We ran DFT (r2SCAN) on a Nb-for-Sc substitution in bixbyite scandia (on the 8a site with 6 O neighbours at a mean 2.12 Å) and found that its nearest-neighbor Nb-O distance (charge state +2) is 1.99 Å, its off-center distance of the Nb dopant, charge state +2 is 0.01 Å, its nearest-neighbor Nb-O distance (charge state 0) is 2.13 Å, its off-center distance of the Nb dopant, charge state 0 is 0.01 Å, its nearest-neighbor Nb-O distance (charge state -1) is 2.23 Å and its off-center distance of the Nb dopant, charge state -1 is 0.01 Å.
When the band of the antisymmetric C-H stretch of CH3 bonded to N (the lower in wavenumber of 2 such; 4 modes per cell) at the reacting site after the step O-SiMe3* + SiH(NMe2)3 → O-SiH(NMe2)2* + SiMe3(NMe2) (earlier: SiMe3(NMe2) binds at O-H and loses NMe2 as HNMe2) on hydroxylated α-cristobalite SiO$_{2}$(101) (single silanols, 4.9 OH/nm²) (1.6 nm² cell) is calculated with rev-vdW-DF2 (remark: the product may have lower forms), the average length of the bonds undergoing the stretching vibration is 1.107 Å.
When a Cl atom (bonded to O of the surface) of reacted Cl2 (split into Cl (on O) and Cl (on In)) on pristine bixbyite-type In$_{2}$O$_{3}$(111) (coverage 0.56 per nm²) is calculated with HSE06 ΔSCF on r²SCAN+rVV10 geometries (remark: its lab check passed, but had no case like this; other products may be lower; less sure, as electrons probably drifted into a level that the hole pulls down), the BE(Cl 2p3/2) relative to E$_{vac}$ of the surface prior to adsorption (single-line experimental calibration) is 205.63 eV.
When a Cl-for-S substitution adjacent to a C-for-S substitution in 2H-molybdenum disulphide (2H polytype, at the measured lattice, charge -1, atom: Cl with 3 Mo at 2.56 Å, 1 C at 2.81 Å and 8 S at 3.19 to 3.30 Å, part of the defect) is calculated with HSE06 ΔSCF on r²SCAN geometries (remark: such values missed their lab check, which had only other elements), the Cl 2p BE shift referenced to the chlorine-on-sulfur defect with charge +1 is -1.83 eV.
We ran DFT (PBEsol) on Ru in an interstitial position in aluminum nitride (charge +2) and found that its on-site IFC of Ru (softest axis) is 29.0 eV/Å², its middle eigenvalue of the on-site force-constant matrix of Ru is 41.4 eV/Å² and its on-site force constant of Ru along the stiffest direction is 41.4 eV/Å².
We ran HISS on interstitial H near the interfaces of the ZrO$_{2}$/SiO$_{2}$ stack on Si(001) (0.7 Å into the amorphous SiO2 from interface 2, the first interface of SiO2 with ZrO2, bonded to 1 O at charge +1, bonded to 1 Zr at charge -1, Fermi level at the VBM of Si, against H2 molecules) (remark: one site in one model; its depth differs with its charge; not checked against measurements) and found that its defect formation energy E$_{f}$ for q = -1 is 0.89 eV.
When an O atom (bonded to 1 Ga and 3 Zn; 3.29 Å from the defect) at an O vacancy holding one H (charge -1; as H on metal; the missing O was bonded to 1 Ga and 3 Zn; nearest metals Zn at 1.9 Å, Zn at 2.0 Å, Ga at 2.1 Å, Zn at 2.7 Å and Ga at 2.8 Å) in amorphous In-Ga-Zn oxide (In:Ga:Zn = 1:3:6) is calculated with LAK on r²SCAN geometries (remark: such values missed their lab check; a learned potential made the glass; metals trap two of the electrons, and in HSE06 such forms are almost never as stable as charge +1), the nuclear quadrupole coupling constant C_Q of ¹⁷O is 2.29 MHz.
When Ca/Ta co-substituted Pca2₁ Hf$_{0.5}$Zr$_{0.5}$O$_{2}$ (Ca on 3.12% of cation sites, Ta on 6.25% of cation sites) (stress-free, one quasi-random Zr15Hf14Ta2CaO64 cell) is calculated with hybrid DFT (HSE06) (remark: not checked against measurements), the tr(ε$_{∞}$)/3 is 4.57.
We ran r²SCAN+rVV10 on antipolar orthorhombic (Pbca) ZrO2 with Nb on 6.25% of the cation sites and N on 3.12% of the anion sites (stress-free, one quasi-random Zr30Nb2O62N2 cell) and found that its cell volume normalised by the number of cation sites is 33.51 Å3.
When interstitial H in amorphous InGaZnO4 (168-atom sample no. 2) is calculated with HSE06 (relaxed in HSE06) + transition-state theory with r²SCAN prefactors (remark: a learned potential made the glass; the activation energy is too high, to judge by measurements), the common logarithm of the pre-exponential diffusion constant D₀ in cm² s⁻¹, charge state +1, 100 to 400 °C is -2.3.
We ran DFT (r2SCAN) on an O atom (of a hydroxyl; neighbours In at 2.16 Å (which has 6 O), In at 2.22 Å (5 O), In at 2.46 Å (6 O); H at 0.970 Å; 0.97 Å from the defect) at interstitial H (charge +1; as a hydroxyl; nearest metals In at 2.5 Å, In at 2.6 Å, In at 2.6 Å, In at 2.8 Å and In at 3.1 Å) in amorphous In-Ga-Zn-O (In:Ga:Zn = 10:1:1) (remark: not checked against measurements; a learned potential made the glass; includes a lasting rearrangement of the glass; without the cell's charged background, about 0.2 eV higher per unit of positive charge; with the core hole its sign may differ) and found that its initial-state contribution to the O 1s binding energy shift from the average over O atoms in the defect-free film is 0.85 eV and its O 1s binding energy shift without final-state effects, relative to the same atom in the absence of the defect is 0.91 eV.
When an F atom (bonded to 2 Zn of the surface) of reacted NF3 (split into FN (on O) and 2 × F (on Zn)) on bare wurtzite ZnO(10$\bar{1}$0) surface (coverage 0.75 per nm²) is calculated with PBEsol ΔSCF on r²SCAN+rVV10 geometries (remark: not checked against measurements; other products may be lower), the F 1s core-level shift (CLS) from the line of F bound to N in gas-phase NF$_{3}$ is -5.82 eV.
We ran rev-vdW-DF2//r²SCAN+rVV10 on the reaction O-H* + VOCl3 → O-VOCl2* + HCl (first ligand exchange) on hydroxylated monoclinic HfO2(-111), with 2.3 terminal OH and 2.3 bridging OH per nm² (1.31 nm² cell) (remark: not checked against measurements) and found that its reactant adsorption energy (negative if bound) is -1.33 eV, its net reaction energy including product desorption, from separated reactants to separated products is -0.76 eV and its overall reaction energy at the best site found, separated reactants to separated products is -1.51 eV.
When an O atom (bonded to 4 In; 3.57 Å from the defect) at two interstitial H from a split H2 (charge 0; as one H on metal and a hydroxyl; the metals nearest to either H are In at 1.8 Å, Zn at 2.3 Å, Zn at 2.4 Å, In at 2.8 Å and In at 2.8 Å) in non-crystalline In-Zn oxide of metal composition In:Zn = 5:1 is calculated with DFT (r2SCAN) (remark: not checked against measurements; a learned potential made the glass; with the core hole its sign may differ), the initial-state contribution to the O 1s binding energy shift from the average over O atoms in the defect-free film is 0.15 eV and the O 1s binding energy shift without final-state effects, relative to the same atom in the absence of the defect is 0.11 eV.
We ran hybrid DFT (HSE06) on a Ti-for-Si substitution adjacent to a P-for-Si substitution in β-silicon nitride (charge 0, spin 1/2, about C1 symmetry, nucleus: Si with 4 N at 1.67 to 1.74 Å, 2.98 Å from the atom with the most spin) (remark: the isotropic part lacks core polarization) and found that its A$_{iso}$(²⁹Si) is -21.4 MHz and its ²⁹Si anisotropic hyperfine parameter b (with A∥ = a + 2b) is -1.55 MHz.
We ran r²SCAN ΔSCF on r²SCAN+rVV10 geometries on a Cl atom (bonded to Al of the surface) of reacted SiMe3Cl (split into C3H9Si (on O) and Cl (on Al)) on clean (1$\bar{1}$02) face of Al$_{2}$O$_{3}$ in the alpha phase (coverage 0.82 per nm²) (remark: its lab check passed, but had no case like this; other products may be lower) and found that its BE(Cl 2p3/2) relative to E$_{vac}$ of the surface prior to adsorption (single-line experimental calibration) is 203.02 eV.
We ran DFT (r2SCAN) on He in an interstitial position in ditantalum nitride (No. 162) (under 1 bar of He, if no compound forms) (remark: not checked against measurements) and found that its base-10 logarithm of the solid solubility of helium at 100 °C in atoms per matrix atom is -71.1, its base-10 logarithm of the solid solubility of helium at 400 °C in atoms per matrix atom is -42.2 and its base-10 logarithm of the solid solubility of helium at 800 °C in atoms per matrix atom is -28.8.
When the formation of [Ce(C$_{6}$H$_{15}$NO$_{3}$)(H$_{2}$O)$_{5}$]³⁺ from [Ce(H$_{2}$O)$_{8}$]³⁺ and C$_{6}$H$_{15}$NO$_{3}$ in aqueous solution with release of 3 H$_{2}$O (ligand, in any protonation state: triethanolamine) is calculated with PBE0-D3(BJ)/SMD//B3LYP-D4 with no outer waters (remark: the same calculation in ωB97M-V/SMD missed its lab check; the method's mean absolute error on like measurements is 10.0 log units), the log10 K$_{assoc}$ at T = 25 °C is 6.6.
We ran harmonic transition-state theory on rev-vdW-DF2 on the reaction SiH2I2* → SiH2I* + I* on Ni-terminated δ-Ni2Si(100) (axes b < a < c) precovered with 5.7 I per nm² (1.05 nm² cell) (remark: this method missed its lab check on clean surfaces' barriers; an adsorbed state may be short-lived; a lower path, on which other bonds change too, may exist) and found that its 200 °C forward rate constant, log10(k/s⁻¹) is 3.1, its 300 °C forward rate constant, log10(k/s⁻¹) is 4.8, its 400 °C forward rate constant, log10(k/s⁻¹) is 5.9 and its log10 of the reverse rate constant in s⁻¹ at 300 °C, per site at unit coverages is 2.9.
When a C atom (in C6H18HfN3; bonded to 3 H and N; one of 6 alike) of the adsorbed product of the step O-H* + Hf(NMe2)4 → O-Hf(NMe2)3* + HNMe2 on TiN(111) slab capped by a complete O plane in place of the next N plane, with one O–H bond per three capping O atoms (coverage 1.08 per nm²) is calculated with r²SCAN ΔSCF on r²SCAN+rVV10 geometries (remark: not checked against measurements; an idealized termination; the product may have lower forms), the initial-state part of the C 1s shift (relative to C bonded to 3 H and N in gaseous Hf(NMe2)4, a mean over 8 such atoms, after adding the adsorbate-free surface's work function) is 0.14 eV.
We ran r²SCAN on HSE06 geometries on a F-for-O substitution adjacent to a Cl-for-O substitution in monoclinic zirconium dioxide (charge +1, spin 1/2, on the O site with 3 Zr at a mean 2.09 Å and the O site with 3 Zr at a mean 2.09 Å, about C1 symmetry, nucleus: Zr with 7 O at 2.05 to 2.28 Å, 3.18 Å from the atom with the most spin) and found that its ∫(ρ↑ − ρ↓) dV over the atom's Voronoi cell is 0.117 electrons.
We ran DFT (r2SCAN) on gallium- and scandium-doped Pca2_1 Hf$_{0.5}$Zr$_{0.5}$O$_{2}$ with the two dopants on 3.12% and 3.12% of the cation sites respectively and 1.56% of the O sites vacant for charge compensation (stress-free, one quasi-random Hf15Zr15GaScO63 cell, single domain, axis 1 the long one and 3 along the polarization as counted from fluorite) (remark: not checked against measurements) and found that its C44 is 79 GPa, its C55 is 74 GPa and its C66 is 112 GPa.
We ran DD-RSH-CAM on a Re-for-In substitution in Al$_{7}$InN$_{8}$ (No. 8) (an ordered alloy) and found that its nearest-neighbor Re-N distance (charge state +1) is 1.91 Å, its off-center distance of the Re dopant, charge state +1 is 0.23 Å, its nearest-neighbor Re-N distance (charge state 0) is 1.98 Å, its off-center distance of the Re dopant, charge state 0 is 0.39 Å, its nearest-neighbor Re-N distance (charge state -1) is 2.09 Å and its off-center distance of the Re dopant, charge state -1 is 0.15 Å.
We ran r²SCAN with half a core hole on an O atom (neighbours Ga at 1.83 Å (which has 4 O), Ga at 1.93 Å (4 O), Ga at 1.97 Å (4 O); 2.11 Å from the defect) at an O vacancy (charge +2; the missing O was bonded to 2 Ga and 1 Zn; nearest metals Ga at 1.8 Å, Zn at 2.5 Å, Ga at 2.6 Å, Ga at 2.7 Å and Ga at 3.4 Å) in non-crystalline Ga-Zn oxide of metal composition Ga:Zn = 1:1 (1 eV broadening, energy scale calibrated to ZnO's measured peak) (remark: such values missed their lab check; a learned potential made the glass; includes a lasting rearrangement of the glass) and found that its O K-edge XANES onset energy at σ = 0.25 Mb is 532.93 eV, its spectral centroid E$_{c}$ of the oxygen K-edge absorption in the range 528 to 548 eV is 539.08 eV, its E$_{peak}$ (O K-edge XAS, peak 1 of 2) is 535.2 eV and its O K-edge absorption peak energy (2nd of 2 peaks) is 537.5 eV.